First-principles data

Q: What does HSE06 hybrid DFT give for a vacancy of Si next to interstitial F in 4H-SiC [P63mc] (4H polytype, charge -2, spin 1/2, on the quasi-cubic site of Si, about Cs symmetry, nucleus: Si with 4 C at 1.86 to 1.89 Å, 4.55 Å from the atom with the most spin, mean of 2 alike) (remark: rough, as it's sensitive to the k-mesh; the isotropic part lacks core polarization)?
A: The principal ²⁹Si hyperfine value (smallest in size) is -0.61 MHz, the principal ²⁹Si hyperfine value (middle in size) is -0.66 MHz and the principal ²⁹Si hyperfine value (largest in size) is -5.67 MHz.

Task: estimate the HSE06 hybrid DFT result for S on Si's site next to a vacancy of Si in diamond cubic Si [Fd-3m] (charge -1, spin 1/2, about Cs symmetry, nucleus: Si with 4 Si at 2.36 to 2.37 Å, 4.06 Å from the atom with the most spin, mean of 2 alike) (remark: sensitive to the k-mesh; rough, as it's sensitive to the k-mesh; the isotropic part lacks core polarization).
Answer: principal ²⁹Si hyperfine value (smallest in size) -14.4 MHz, principal ²⁹Si hyperfine value (middle in size) -14.8 MHz and principal ²⁹Si hyperfine value (largest in size) -21.1 MHz

Q: What does HSE06 hybrid DFT give for B on Si's site next to a vacancy of N in β-Si3N4 [P63/m] (charge +1, spin 1/2, on the N site with 3 Si at a mean 1.73 Å, about Cs symmetry, nucleus: Si with 3 N at 1.69 to 1.70 Å, with the most spin, mean of 2 alike) (remark: this charge is never the stable one; the isotropic part lacks core polarization)?
A: The principal ²⁹Si hyperfine value (smallest in size) is -189 MHz, the principal ²⁹Si hyperfine value (middle in size) is -190 MHz and the principal ²⁹Si hyperfine value (largest in size) is -263 MHz.

Q: What does HSE06 hybrid DFT give for a vacancy of O next to a vacancy of O in alpha-quartz SiO2 [P3221] (charge +1, spin 1/2, about C1 symmetry, nucleus: Si with 4 O at 1.58 to 1.81 Å, part of the defect, 4.85 Å from the atom with the most spin) (remark: this charge is never the stable one; the isotropic part lacks core polarization)?
A: The principal ²⁹Si hyperfine value (smallest in size) is -0.24 MHz, the principal ²⁹Si hyperfine value (middle in size) is 0.26 MHz and the principal ²⁹Si hyperfine value (largest in size) is 0.27 MHz.

Q: What does HSE06 hybrid DFT give for antimony on the silicon site (Sb_Si) in sinoite (disilicon dinitride oxide) (charge 0, spin 1/2, about C1 symmetry, nucleus: Si with 1 O at 1.60 Å and 3 N at 1.69 to 1.75 Å, 3.07 Å from the atom with the most spin) (remark: the isotropic part lacks core polarization)?
A: The principal ²⁹Si hyperfine value (smallest in size) is 4.27 MHz, the principal ²⁹Si hyperfine value (middle in size) is 7.91 MHz and the principal ²⁹Si hyperfine value (largest in size) is 8.78 MHz.

Task: estimate the HSE06 hybrid DFT result for the nitrogen-vacancy pair (N_O–V_O) in hafnium(IV) silicate [No. 141] (charge 0, spin 1/2, about Cs symmetry, nucleus: Si with 4 O at 1.63 to 1.65 Å, 5.5 Å from the atom with the most spin) (remark: this charge is never the stable one; the isotropic part lacks core polarization).
Answer: principal ²⁹Si hyperfine value (smallest in size) -11.2 MHz, principal ²⁹Si hyperfine value (middle in size) -11.3 MHz and principal ²⁹Si hyperfine value (largest in size) -12.7 MHz